r2SCAN run on amorphous In-Ga-Zn oxide (In:Ga:Zn = 2:1:2), O atom (bonded to 2 In, 1 Ga and 1 Zn; 2.99 Å from the defect) at an O vacancy holding one H (charge +1; as H on metal; the missing O was bonded to 3 In and 1 Ga; nearest metals Ga at 1.8 Å, In at 2.4 Å, In at 2.5 Å, In at 2.5 Å and Ga at 3.6 Å) (remark: not checked against measurements; a learned potential made the glass; without the cell's charged background, about 0.2 eV higher per unit of positive charge; with the core hole its sign may differ) finished: O 1s BE shift (initial state only) vs. mean O BE of the defect-free film = 0.48 eV, initial-state ΔBE(O 1s) vs. the same atom without the defect = 0.07 eV
LAK on r²SCAN geometries run on amorphous InGaZnO4 of low density (5.53 g/cm³), O atom (bonded to 3 In; 2.68 Å from the defect) at an O vacancy holding one H (charge +1; as H on metal; the missing O was bonded to 3 In and 1 Ga; nearest metals Ga at 1.9 Å, In at 2.5 Å, In at 2.5 Å, In at 2.6 Å and Ga at 3.3 Å) (remark: such values missed their lab check; a learned potential made the glass) finished: ¹⁷O C_Q = 3.08 MHz
r²SCAN + T-matrix and Boltzmann transport run on 3C-SiC in F-43m, Pt on C's site, neutral, 1e20 defects/cm³ (remark: this method missed its lab check) finished: average inverse relaxation time for phonon-defect scattering at 2 THz (mass term only) = 4.7 ns⁻¹, average inverse relaxation time for phonon-defect scattering at 3 THz (mass term only) = 65 ns⁻¹, average inverse relaxation time for phonon-defect scattering at 4 THz (mass term only) = 860 ns⁻¹, average inverse relaxation time for phonon-defect scattering at 6 THz (mass term only) = 130 ns⁻¹, average inverse relaxation time for phonon-defect scattering at 8 THz (mass term only) = 65 ns⁻¹, average inverse relaxation time for phonon-defect scattering at 12 THz (mass term only) = 79 ns⁻¹
transition-state theory on optB88-vdW//r²SCAN+rVV10 run on bare (110) face of tungsten, reaction SiMe3(NHSiMe3) → hmds* + H* (by N-H scission; SiMe3(NHSiMe3) = hexamethyldisilazane), 1.13 nm² supercell, gas pressure 10 Pa (remark: r2SCAN+rVV10 missed its lab check on sticking probabilities; with estimated vibrations) finished: log10 of the forward rate constant from the adsorbed state (s⁻¹) at 250 °C = 6.4
rev-vdW-DF2 run on substitutional Cl at a top-layer Si site of the Si-terminated C54-TiSi2(111) surface, c > b > a cell setting, Cl does not stay on the site when relaxed (remark: this method missed its lab check on pure metals; the clean surface is partly reconstructed) finished: Cl_Si defect formation energy with chemical potentials fixed by gas-phase HCl minus ½ H2 for Cl and the elemental solid for Si = -1.13 eV, segregation energy ΔE_seg referenced to a like site 4.4 Å beneath the surface (negative values favour this site) = -3.05 eV
PBEsol run on cubic zinc-blende AlN with 16.7% of the cations substituted by Zn and 16.7% by Si, unstressed, disorder represented by a single Al32Zn8Si8N48 quasirandom cell (remark: not checked against measurements) finished: a = 4.370 Å
r²SCAN+rVV10 run on slab model of the orthorhombic Pca21 ZrO2 (001) surface (free-standing, 3 cation layers), polar c axis, OH⁻ groups added to the positive face and H⁺ ions to the negative face, 1 of each per 27 Å² surface cell (remark: not checked against measurements) finished: average cation–OH bond length for 2-fold coordinated OH on the negative polar surface = 2.20 Å, average QTAIM charge of OH with 2 cation neighbors at the surface with negative polarization charge = -0.68 e
r²SCAN+rVV10 run on Sn single atom + 21.8° 5/7 tilt GB (B-B bonds) in free-standing h-BN monolayer (remark: this method missed its lab check) finished: binding energy at the most stable site, relative to the free atom (positive = bound) = 0.85 eV, penetration transition-state energy vs. free atom = 5.09 eV, energy at the most stable site relative to bulk Sn = 2.54 eV, energy at the through-sheet saddle point with respect to bulk tin = 8.48 eV, lowest-energy-site energy with respect to an adatom on the pristine monolayer = -0.29 eV, ΔE_TS for passing through the sheet (ref. adatom on pristine sheet) = 5.64 eV
PBEsol + Boltzmann transport with a constant mean free path run on CrP2 (chromium diphosphide) in C2/m, monoclinic, relaxed using the r2SCAN functional, b the shortest axis and a the longest (remark: not checked against measurements) finished: [ρ(B) − ρ(0)]/ρ(0) (orbital, B ⊥ J, mean of three axes, Bλ = 100 T nm) = 0.39 %, [ρ(B) − ρ(0)]/ρ(0) (orbital, B ⊥ J, mean of three axes, Bλ = 1000 T nm) = 24 %, longitudinal orbital MR ratio [ρ(B) − ρ(0)]/ρ(0) at Bℓ = 100 T nm, three-axis mean = 0.15 %, longitudinal orbital MR ratio [ρ(B) − ρ(0)]/ρ(0) at Bℓ = 1000 T nm, three-axis mean = 6.4 %
transition-state theory on rev-vdW-DF2//r²SCAN+rVV10 run on OH-terminated amorphous Al2O3 (7.2 OH nm⁻²), reaction O-H* + MoOF4 → O-MoOF3* + HF at a full inhibitor layer of acetic acid (bound by AcOH + OH* → C2H3O2* + H2O; 5.4 per nm²), less one molecule per cell,, 1.11 nm² supercell, gas pressure 10 Pa (remark: not checked against measurements; one patch of a glass that a learned potential made; the reference layer relaxed to a lower form; the slab has a lower form; with estimated vibrations) finished: activation energy for reaction out of the adsorbed state from the Arrhenius equation at 400 °C = 1.70 eV, log10 of the forward rate constant from the adsorbed state (s⁻¹) at 400 °C = 0.5, log10(k_−1/s⁻¹) for the reverse step at 400 °C = 9.1, log10 of the reaction probability per impingement at T = 400 °C = -11.3
RPBE//rev-vdW-DF2 run on CH2CHCCH adsorbed on Mo(110) (remark: the same calculation in rev-vdW-DF2 missed its lab check on binding energies) finished: ΔG_ads (harmonic approximation, 200 °C, 10 Pa) = -2.19 eV, ΔG_ads (harmonic approximation, 300 °C, 10 Pa) = -1.88 eV, ΔG_ads (harmonic approximation, 400 °C, 10 Pa) = -1.57 eV
LDA on r²SCAN+rVV10 geometries run on polar orthorhombic Pca2₁ HfO2 with Al on an Hf site paired with a vacant O site at the 180° domain wall on (100), with the tetragonal pattern reversed and the polar layers in register, charge +1, defect at (0, 0, 0) and (-0.25, -0.25, -0.25) of the non-polar parent's cell, 3-fold O site, one defect per 51 Å² of wall, wall moving with oxygen crossing the cation plane (remark: not checked against measurements) finished: activation energy for motion of an equal area of pristine domain wall = 0.124 eV
r²SCAN+rVV10 with HSE06 band edges run on Ge4Se3S in P-1, triclinic, arsenic dopant on a sulfur site (AsS), ordered alloy (remark: this method missed its lab check) finished: maximum stable charge state, q_max = 0.00 e, lowest stable charge state = -1 e
r2SCAN run on F_O in amorphous Ga-Zn oxide (Ga:Zn = 1:2), fourfold O site in the pristine host with Ga at 1.87 Å and Zn at 1.99, 2.20 and 2.21 Å, E_F = E_C, ½F2 and ½O2 as references (remark: a learned potential made the glass; not checked against measurements; one site in one model; in a larger cell the conduction band may take its electrons) finished: energy of formation for charge state -1 = -0.16 eV
PBEsol ΔSCF on r²SCAN+rVV10 geometries run on α-cristobalite SiO2(101) with 4.9 single silanols per nm², Hf atom (in C3H11HfO6Ti; bonded to 4 O, and to 2 O of the surface) of the adsorbed product of the step Hf-O-H* + Ti(OMe)4 → Hf-O-Ti(OMe)3* + MeOH (earlier: HfCl4 binds at O-H and loses Cl as HCl, then H2O replaces the grafted group's Cl with OH, releasing HCl (three times)), coverage 0.61 per nm² (remark: its lab check passed, but had no case like this; its calibration, in a metal, may not carry over; the product may have lower forms; less sure for a transition metal in a compound) finished: Hf 4f7/2 binding energy (referenced to the vacuum level of the adsorbate-free surface, calibrated to one measured line) = 22.08 eV
PBEsol run on a 3-atom Mo cluster on Cu(100), lowest form found, unreacted with the surface (remark: the same calculation in r2SCAN+rVV10 missed its lab check) finished: average adatom–adatom binding energy per atom of the cluster, isolated-adatom reference (positive = attractive) = 1.88 eV, ΔE for detaching one adatom to infinite separation on the surface = 2.28 eV, energy per atom relative to the bulk metal = 2.08 eV, mean adsorption energy per atom relative to free atoms (positive = exothermic) = 5.04 eV